formula & case & functional & remark & Al-Cl distance at the transition state (a bond that the reaction forms) [Å] & Cl-H distance at the transition state (a bond that the reaction breaks) [Å] & lower bound on the transition state's imaginary frequency [cm-1] \\
\hline
fluorinated α-Al2O3(1-102), with 8.2 terminal F and 8.2 bridging F per nm² & etch step *AlF3 + HCl(g) → *AlF3-Cl + H (on 1 O) (HCl splitting its H-Cl bond), 1.22 nm² cell & r2SCAN+rVV10 & the saddle covers only a later part of the step; the surface is metastable, as it has a lower form & 2.16 & 1.49 & 725 \\